First-principles data

hybrid DFT (HSE06) predicts that Ag1 Al4 Co2 Cu1 (C222) has a N(E) within ~0.4 eV of EF of 0.110 states/eV per atom, an ω_max(Γ) of the simulation cell of 486.9 cm^-1 and an alloy formation enthalpy from the Cmme parent compounds CoCuAl2 and CoAgAl2 of 9.390 meV/atom.
DFT-LDA gives the (100) surface of BaIr2BAs (I4mm) (9.9 Å film) a N(E) within ~0.2 eV of EF of 0.435 states/eV per atom.
DFT (PBEsol) predicts that Ca1 Ga2 P4 Sr2 (P1) has a direction-averaged hole mass mh (harmonic mean) of 0.299 m_0 and an alloy formation enthalpy from the C2/c parent compounds Sr3Ga2P4 and Ca3Ga2P4 of 0.772 meV/atom.
SevenNet-l3i5 (machine-learned potential) predicts that the V_Si^{×} defect (site 6 of 8) in Ge3 Si8 Sn5 (P1) (pure-element reservoirs, 32-atom supercell) (remark: doubtful: a label or description may not fit the structure that was computed) has a formation energy of 0.73 eV.
vdW-DF gives the Tl_Al defect in delafossite CuAlO2 (R-3m) (1/16 substitution) (remark: doubtful: it includes the strain energy of another functional's geometry) a ΔE_sub of 8.25 eV.
DFT-LDA predicts that Pt2 Si1 Y1 (Pnma) (remark: doubtful: it includes the strain energy of another functional's geometry) has a ΔHf of -1.21 eV atom⁻¹.
DFT-LDA predicts that Fe2 Hf4 Pd1 Pt1 Sb4 (I-4) has an alloy formation enthalpy from the I-42d parent compounds Hf2FePtSb2 and Hf2FePdSb2 of 0.088 meV/atom.
HISS predicts that As1 In4 P2 Sb1(11-20) (P3m1) (film thickness 10.7 Å) has a calculated smallest direct gap of 1.567 eV.
r2SCAN+SOC gives Cu2 Hf3 Pt1 Zn3(10-10) (P-62m) (film thickness 17.7 Å) a calculated bandgap of 0.00 eV.
Experimentally, undoped Ga2S3 (α, monoclinic, Cc) has an optical gap of 3.44 eV. DD-r2SCANH gives Ge substituting for Ga in Ga2S3 (I41md) (1 in 16) (remark: doubtful) a calculated widest band gap in the vicinity of the Fermi level of 1.774 eV.
r2SCAN+D3(BJ) gives the P_S defect (site 2 of 2) in a sheet of S5 Se1 Sn3 (1/20 substitution) (remark: doubtful: it includes the strain energy of another functional's geometry) a ΔE_sub of 2.72 eV.
DFT (r2SCAN) predicts that Al2 Ni2 Zn1(0001) (P-3m1) (film thickness 14.6 Å) has a N(E) within ~0.2 eV of EF of 0.469 states/eV per atom.
OFR2 predicts that Al3 Fe4 (I4/mmm) (remark: doubtful: it includes the strain energy of another functional's geometry) has a ΔHf of -0.21 eV atom⁻¹.
r2SCAN-L gives Al2 Ga1 P2 Sb1(010) (Cm) (film thickness 8.0 Å) a calculated bandgap of 1.37 eV.
DFT (PBEsol) gives Cu1 S3 Sc1 Sn1(110) (Cmc21) (film thickness 7.2 Å) an electron affinity (EA) of 3.95 eV.
DFT (r2SCAN) gives the Nb_Si defect in beta-MoSi2 (1/18 substitution) an a of 4.624 angstrom, a c-axis lattice parameter of 6.626 angstrom, an avg. dopant–NN distance (10 neighbors) of 2.684 angstrom and an atomic volume change ΔΩ/Ω0 of 2.526 %.